DFT results

the reaction Ta(CH3)3Cl2* + AlH3* → Ta(CH3)3Cl* + AlH3Cl* on Al-terminated Al3Ta(110) | harmonic transition-state theory on r²SCAN+rVV10//rev-vdW-DF2 (remark: the same calculation in rev-vdW-DF2 missed its lab check on barriers; an adsorbed state has a lower form, perhaps behind a barrier; a lower path, on which other bonds change too, may exist) | lg(kf/s⁻¹) at 200 °C, site-normalised, unit coverages: 0.8 | lg(kf/s⁻¹) at 300 °C, site-normalised, unit coverages: 2.8 | lg(kf/s⁻¹) at 400 °C, site-normalised, unit coverages: 4.1
reaction Ti(N(CH3)2)* + H* → Ti* + HN(CH3)2* on Al-terminated γ-TiAl(110) | harmonic transition-state theory on optB88-vdW//rev-vdW-DF2 (remark: the same calculation in rev-vdW-DF2 missed its lab check on barriers; the saddle is only one stage's, and another may be higher; DFT didn't follow the whole path) | lg(kf/s⁻¹) at 200 °C, site-normalised, unit coverages: -3.3 | lg(kf/s⁻¹) at 300 °C, site-normalised, unit coverages: -0.4 | lg(kf/s⁻¹) at 400 °C, site-normalised, unit coverages: 1.7 | log₁₀(k_−1/s⁻¹), reverse step, per site with θ = 1 for each reacting adsorbate, T = 300 °C: 9.4
the reaction SiCH3* + H* → CH4* + Si* on Si-terminated Mo3Si(110) | harmonic transition-state theory on optB88-vdW//rev-vdW-DF2 (remark: the same calculation in rev-vdW-DF2 missed its lab check on barriers) | lg(kf/s⁻¹) at 200 °C, site-normalised, unit coverages: -5.9 | lg(kf/s⁻¹) at 300 °C, site-normalised, unit coverages: -2.6 | lg(kf/s⁻¹) at 400 °C, site-normalised, unit coverages: -0.3 | log₁₀(k_−1/s⁻¹), reverse step, per site with θ = 1 for each reacting adsorbate, T = 300 °C: -6.0
reaction Ir(CH2CHCHCH2)(Cp)* + O* → Ir(CH2CHCHCH2)* + cyclo[CH(O)CHCHCHCH]* on Ir(211) | harmonic transition-state theory on r²SCAN+rVV10//rev-vdW-DF2 (remark: the same calculation in rev-vdW-DF2 missed its lab check on barriers; the barrier may be far too high, as the path may not begin at the reactant's lowest pose; DFT didn't follow the whole path) | lg(kf/s⁻¹) at 200 °C, site-normalised, unit coverages: -26.1 | lg(kf/s⁻¹) at 300 °C, site-normalised, unit coverages: -19.3 | lg(kf/s⁻¹) at 400 °C, site-normalised, unit coverages: -14.6 | log₁₀(k_−1/s⁻¹), reverse step, per site with θ = 1 for each reacting adsorbate, T = 300 °C: -27.3
conversion of adsorbed WCl6 and adsorbed SiH3 into adsorbed WCl5 and adsorbed SiH3Cl on Si-terminated tetragonal WSi2(112) | harmonic transition-state theory on r²SCAN+rVV10//rev-vdW-DF2 (remark: the same calculation in rev-vdW-DF2 missed its lab check on barriers; no saddle, as the path falls straight to the products) | lg(kf/s⁻¹) at 200 °C, site-normalised, unit coverages: 9.8 | lg(kf/s⁻¹) at 300 °C, site-normalised, unit coverages: 10.0 | lg(kf/s⁻¹) at 400 °C, site-normalised, unit coverages: 10.1 | log₁₀(k_−1/s⁻¹), reverse step, per site with θ = 1 for each reacting adsorbate, T = 300 °C: 8.4
the reaction Ti(HI)(NH)I* → Ti(NH)I* + HI* on N/Ti-terminated TiN(100) | harmonic transition-state theory on r²SCAN+rVV10//rev-vdW-DF2 (remark: the same calculation in rev-vdW-DF2 missed its lab check on barriers) | decadic logarithm of the forward rate coefficient in s⁻¹ at 200 °C: 10.8 | decadic logarithm of the forward rate coefficient in s⁻¹ at 300 °C: 11.2 | decadic logarithm of the forward rate coefficient in s⁻¹ at 400 °C: 11.5 | log₁₀(k_−1/s⁻¹), reverse step, per site with θ = 1 for each reacting adsorbate, T = 300 °C: 12.8
reaction chain-C6* → 2 CCC* on Al/Co-terminated CoAl(110), chain-C6: a chain of bare carbon atoms | harmonic transition-state theory on rev-vdW-DF2 (remark: this method missed its lab check on barriers) | decadic logarithm of the forward rate coefficient in s⁻¹ at 200 °C: -5.0 | decadic logarithm of the forward rate coefficient in s⁻¹ at 300 °C: -2.1 | decadic logarithm of the forward rate coefficient in s⁻¹ at 400 °C: 0.0
CH3CH2OH* dissociation to CH3CH2O* + H* at the (111) surface of nickel | harmonic transition-state theory on r²SCAN+rVV10//rev-vdW-DF2 (remark: the same calculation in rev-vdW-DF2 missed its lab check on barriers) | decadic logarithm of the forward rate coefficient in s⁻¹ at 200 °C: 5.0 | decadic logarithm of the forward rate coefficient in s⁻¹ at 300 °C: 6.3 | decadic logarithm of the forward rate coefficient in s⁻¹ at 400 °C: 7.3 | log₁₀(k_−1/s⁻¹), reverse step, per site with θ = 1 for each reacting adsorbate, T = 300 °C: -1.1 | log10 of the reactive sticking coefficient at 300 °C: -3.0
reaction Rh(acac)(CO)2* → Rh(acac)(CO)* + CO* on Rh(111) precovered with 6.4 CH3 per nm², 1.57 nm² cell, acac: acetylacetonate | harmonic transition-state theory on optB88-vdW//rev-vdW-DF2 (remark: the same calculation in rev-vdW-DF2 missed its lab check on clean surfaces' barriers; may be too fast, as any rise to the separated fragments isn't counted) | decadic logarithm of the forward rate coefficient in s⁻¹ at 200 °C: 11.3 | decadic logarithm of the forward rate coefficient in s⁻¹ at 300 °C: 11.6 | decadic logarithm of the forward rate coefficient in s⁻¹ at 400 °C: 11.7 | log₁₀ of the reaction probability per gas-surface collision at 300 °C, without blocking by the layer: 0.0
reaction Ru(cyclo[CCHCHCHCH])(Cp)* → Ru(Cp)* + cyclo[CCHCHCHCH]* on Ru(10-15) | harmonic transition-state theory on r²SCAN+rVV10//rev-vdW-DF2 (remark: the same calculation in rev-vdW-DF2 missed its lab check on barriers) | decadic logarithm of the forward rate coefficient in s⁻¹ at 200 °C: 5.1 | decadic logarithm of the forward rate coefficient in s⁻¹ at 300 °C: 6.5 | decadic logarithm of the forward rate coefficient in s⁻¹ at 400 °C: 7.4 | log₁₀(k_−1/s⁻¹), reverse step, per site with θ = 1 for each reacting adsorbate, T = 300 °C: -3.5
CH3C(O)2CHC(CH2)O* dissociation to CH3C(O)2CHC(CH)O* + H* at the (110) surface of molybdenum | harmonic transition-state theory on optB88-vdW//rev-vdW-DF2 (remark: the same calculation in rev-vdW-DF2 missed its lab check on barriers) | decadic logarithm of the forward rate coefficient in s⁻¹ at 200 °C: 6.0 | decadic logarithm of the forward rate coefficient in s⁻¹ at 300 °C: 7.3 | decadic logarithm of the forward rate coefficient in s⁻¹ at 400 °C: 8.1 | log₁₀(k_−1/s⁻¹), reverse step, per site with θ = 1 for each reacting adsorbate, T = 300 °C: 4.3
the reaction CH3CH2CH2CH3* → CH3CH2CH2CH2* + H* on Si-terminated ZrSi2(021) (axes c < a < b) | harmonic transition-state theory on r²SCAN+rVV10//rev-vdW-DF2 (remark: the same calculation in rev-vdW-DF2 missed its lab check on barriers; the barrier may be too low, as DFT didn't follow the whole path) | decadic logarithm of the forward rate coefficient in s⁻¹ at 200 °C: -1.4 | decadic logarithm of the forward rate coefficient in s⁻¹ at 300 °C: 0.8 | decadic logarithm of the forward rate coefficient in s⁻¹ at 400 °C: 2.3 | log₁₀(k_−1/s⁻¹), reverse step, per site with θ = 1 for each reacting adsorbate, T = 300 °C: -6.7 | log10 of the reactive sticking coefficient at 300 °C: -11.7
cleavage of SiCl3CH2CHCH2* into CH2CHCH2* and SiCl3* on δ-Ni2Si(100) terminated by Ni (axis convention b < a < c) | harmonic transition-state theory on optB88-vdW//rev-vdW-DF2 (remark: the same calculation in rev-vdW-DF2 missed its lab check on barriers) | decadic logarithm of the forward rate coefficient in s⁻¹ at 200 °C: -1.6 | decadic logarithm of the forward rate coefficient in s⁻¹ at 300 °C: 1.0 | decadic logarithm of the forward rate coefficient in s⁻¹ at 400 °C: 2.9 | log₁₀(k_−1/s⁻¹), reverse step, per site with θ = 1 for each reacting adsorbate, T = 300 °C: -5.5 | log10 of the reactive sticking coefficient at 300 °C: -2.9
reaction Mo((CH3)3CNH)(NH3)* → Mo((CH3)3CN)(NH3)* + H* on Mo/N-terminated β-Mo2N(001) | harmonic transition-state theory on r²SCAN+rVV10//rev-vdW-DF2 (remark: the same calculation in rev-vdW-DF2 missed its lab check on barriers; the program warned about an electronic state; the barrier may be too low, as DFT didn't follow the whole path) | decadic logarithm of the forward rate coefficient in s⁻¹ at 200 °C: 3.0 | decadic logarithm of the forward rate coefficient in s⁻¹ at 300 °C: 4.8 | decadic logarithm of the forward rate coefficient in s⁻¹ at 400 °C: 6.1 | log₁₀(k_−1/s⁻¹), reverse step, per site with θ = 1 for each reacting adsorbate, T = 300 °C: 1.0
conversion of adsorbed CH2CHCHO and adsorbed oxygen into adsorbed CHCHCHO and adsorbed OH on Cu(111) | harmonic transition-state theory on optB88-vdW//rev-vdW-DF2 (remark: the same calculation in rev-vdW-DF2 missed its lab check on barriers) | lg(kf/s⁻¹) at 200 °C, site-normalised, unit coverages: 3.4 | lg(kf/s⁻¹) at 300 °C, site-normalised, unit coverages: 5.2 | lg(kf/s⁻¹) at 400 °C, site-normalised, unit coverages: 6.4 | log₁₀(k_−1/s⁻¹), reverse step, per site with θ = 1 for each reacting adsorbate, T = 300 °C: 4.3
TiSi2(131) surface step Si3H8(ad) → SiH3SiHSiH3(ad) + H(ad) (Strukturbericht C54, Si/Ti-terminated, cell edges a < b < c) | harmonic transition-state theory on r²SCAN+rVV10//rev-vdW-DF2 (remark: the same calculation in rev-vdW-DF2 missed its lab check on barriers; it probably has a faster way to split) | decadic logarithm of the forward rate coefficient in s⁻¹ at 200 °C: 11.9 | decadic logarithm of the forward rate coefficient in s⁻¹ at 300 °C: 12.1 | decadic logarithm of the forward rate coefficient in s⁻¹ at 400 °C: 12.3 | log₁₀(k_−1/s⁻¹), reverse step, per site with θ = 1 for each reacting adsorbate, T = 300 °C: 6.7 | log10 of the reactive sticking coefficient at 300 °C: 0.0
reaction TiI4* + Si* → TiI3* + SiI* on Si-terminated TiSi(210) (axes b < c < a) | harmonic transition-state theory on optB88-vdW//rev-vdW-DF2 (remark: the same calculation in rev-vdW-DF2 missed its lab check on barriers) | lg(kf/s⁻¹) at 200 °C, site-normalised, unit coverages: 9.9 | lg(kf/s⁻¹) at 300 °C, site-normalised, unit coverages: 10.3 | lg(kf/s⁻¹) at 400 °C, site-normalised, unit coverages: 10.6 | log₁₀(k_−1/s⁻¹), reverse step, per site with θ = 1 for each reacting adsorbate, T = 300 °C: 10.2
surface decomposition of SiF3I* to SiF2I* + F* on the Si termination of tetragonal-phase MoSi2(112) | harmonic transition-state theory on optB88-vdW//rev-vdW-DF2 (remark: the same calculation in rev-vdW-DF2 missed its lab check on barriers; only an estimate, as no saddle converged) | decadic logarithm of the forward rate coefficient in s⁻¹ at 200 °C: 4.4 | decadic logarithm of the forward rate coefficient in s⁻¹ at 300 °C: 5.7 | decadic logarithm of the forward rate coefficient in s⁻¹ at 400 °C: 6.7 | log₁₀(k_−1/s⁻¹), reverse step, per site with θ = 1 for each reacting adsorbate, T = 300 °C: -3.8 | log10 of the reactive sticking coefficient at 300 °C: -6.8
the reaction cyclo[CCHCHCHCHCH]* → CHCHCHCHCHC* on Ru/Si-terminated CsCl-type RuSi(110) | harmonic transition-state theory on r²SCAN+rVV10//rev-vdW-DF2 (remark: the same calculation in rev-vdW-DF2 missed its lab check on barriers) | decadic logarithm of the forward rate coefficient in s⁻¹ at 200 °C: -3.9 | decadic logarithm of the forward rate coefficient in s⁻¹ at 300 °C: -0.9 | decadic logarithm of the forward rate coefficient in s⁻¹ at 400 °C: 1.1 | log10 of the reverse rate constant in s⁻¹ at 300 °C: 7.4
reaction WO(Cp)* → W(Cp)* + O* on W(110) | harmonic transition-state theory on RPBE//rev-vdW-DF2 (remark: the barrier may be too low, as DFT didn't follow the whole path) | decadic logarithm of the forward rate coefficient in s⁻¹ at 200 °C: 4.6 | decadic logarithm of the forward rate coefficient in s⁻¹ at 300 °C: 6.1 | decadic logarithm of the forward rate coefficient in s⁻¹ at 400 °C: 7.2 | log₁₀(k_−1/s⁻¹), reverse step, per site with θ = 1 for each reacting adsorbate, T = 300 °C: 3.5
reaction NiCp2* + H* → Ni(Cp)* + CpH* on Ni/Si-terminated NiSi(111) | harmonic transition-state theory on r²SCAN+rVV10//rev-vdW-DF2 (remark: the same calculation in rev-vdW-DF2 missed its lab check on barriers; the surface itself rearranges; the saddle is only one stage's, and another may be higher; DFT didn't follow the whole path) | lg(kf/s⁻¹) at 200 °C, site-normalised, unit coverages: -5.0 | lg(kf/s⁻¹) at 300 °C, site-normalised, unit coverages: -1.9 | lg(kf/s⁻¹) at 400 °C, site-normalised, unit coverages: 0.3 | log₁₀(k_−1/s⁻¹), reverse step, per site with θ = 1 for each reacting adsorbate, T = 300 °C: -21.7
CH2C(CH2)N_ads → CH2C(CH)N_ads + H_ads on aluminum-terminated theta-phase CuAl2(001) | harmonic transition-state theory on RPBE//rev-vdW-DF2 (remark: the surface itself rearranges) | decadic logarithm of the forward rate coefficient in s⁻¹ at 200 °C: -7.2 | decadic logarithm of the forward rate coefficient in s⁻¹ at 300 °C: -3.6 | decadic logarithm of the forward rate coefficient in s⁻¹ at 400 °C: -1.1 | log₁₀(k_−1/s⁻¹), reverse step, per site with θ = 1 for each reacting adsorbate, T = 300 °C: 4.3
reaction Al(CH3CH(CH2)CH3)3* + Ti(N(CH3)2)2Cl2* → Al(CH3CH(CH2)CH3)3Cl* + Ti(N(CH3)2)2Cl* on Al-terminated Al3Ti(110) | harmonic transition-state theory on rev-vdW-DF2 (remark: this method missed its lab check on barriers) | lg(kf/s⁻¹) at 200 °C, site-normalised, unit coverages: 8.8 | lg(kf/s⁻¹) at 300 °C, site-normalised, unit coverages: 9.9 | lg(kf/s⁻¹) at 400 °C, site-normalised, unit coverages: 10.6 | log₁₀(k_−1/s⁻¹), reverse step, per site with θ = 1 for each reacting adsorbate, T = 300 °C: 8.0
the reaction NbI5* + Si* → NbI4* + SiI* on Si-terminated NbSi2(10-12) | harmonic transition-state theory on optB88-vdW//rev-vdW-DF2 (remark: the same calculation in rev-vdW-DF2 missed its lab check on barriers; only an estimate, as no saddle converged) | lg(kf/s⁻¹) at 200 °C, site-normalised, unit coverages: 6.4 | lg(kf/s⁻¹) at 300 °C, site-normalised, unit coverages: 7.5 | lg(kf/s⁻¹) at 400 °C, site-normalised, unit coverages: 8.3